Computed values

Al1 Ga1 In2 N4 (I-4, #82) by SCAN => mean electron effective mass 0.14 electron masses
S1 Se2 Sn6 Te3 (C2, #5) by DFT-r2SCAN => formation energy -0.32 eV per atom